| formula | symmetry | case | functional | result |
|---|---|---|---|---|
| InSiO3 | P-31m | - | MS-PBEl | enthalpy of formation -1.87 eV atom⁻¹ |
| rhombohedral InAl3As2Sb2 | R3m, No. 160 | using the InAl3P2Sb2 cell parameters | r²SCAN | minimum optical phonon frequency ω_min at the Γ point (imaginary modes negative) 37.81 1/cm |